{"compound": "SrGd2Al2O7", "space_group": "No. 139", "system": "neutral vacancy on the O sublattice (V_O) (site 2 of 3), supercell of 48 atoms", "method": "r2SCAN meta-GGA", "calculated widest gap near the Fermi level [eV]": 2.456, "calculated gap between filled and empty levels [eV]": 0.930}
{"compound": "Hg2SnGeAs4", "space_group": "No. 82", "method": "r2SCAN meta-GGA", "formation energy [eV/atom]": 0.0}
{"compound": "RaCd2As2 (11-20) surface", "space_group": "No. 164", "system": "thickness t = 4.5 Å", "method": "r2SCAN meta-GGA", "surface energy [J/m2]": 0.5}
{"compound": "SrCaMg5Ag", "space_group": "No. 6", "method": "r2SCAN meta-GGA", "density of states within about 0.4 eV of the Fermi level [states/eV per atom]": 0.504}
{"compound": "Pb3SSeTe", "space_group": "No. 12", "system": "F at the S position (F_S), substituted fraction x = 1/6", "method": "HSE06 hybrid DFT", "calculated widest gap near the Fermi level [eV]": 0.634, "calculated gap between filled and empty levels [eV]": 0.000}
{"compound": "Mg2SnZnO4", "space_group": "No. 6", "method": "r2SCAN+rVV10", "calculated widest gap near the Fermi level [eV]": 1.612, "calculated gap between filled and empty levels [eV]": 1.612}
{"compound": "KMg4Sb3", "space_group": "No. 123", "system": "neutral vacancy on the Sb sublattice (V_Sb) (8-fold site), 32-atom supercell, elemental reference states", "method": "r2SCAN+D3(BJ)", "remark": "doubtful", "formation energy [eV]": 3.5}
{"compound": "Ni2AuSn2Sb2 (10-11) surface", "space_group": "No. 166", "system": "thickness t = 7.3 Å", "method": "DFT (PBEsol)", "surface energy [J/m2]": 0.7}
{"compound": "Sc6ZnSe5", "space_group": "C2/m", "system": "(010) surface, 5.7 Å film", "method": "r2SCAN meta-GGA", "density of states within about 0.2 eV of the Fermi level [states/eV per atom]": 0.574}
{"compound": "SrLaO4", "space_group": "Cm", "system": "(010) surface, 6.1 Å film", "method": "HSE06 hybrid DFT", "remark": "doubtful: it includes the strain energy of another functional's geometry", "surface energy [J/m2]": 0.7}
{"compound": "LiZn2GaS4", "space_group": "No. 121", "system": "Al at the Zn position (Al_Zn), substituted fraction x = 1/8", "method": "r2SCAN meta-GGA", "substitution energy [eV]": 1.3}
{"compound": "MgZr3", "space_group": "No. 59", "method": "HSE06 hybrid DFT", "calculated band gap [eV]": 0.0}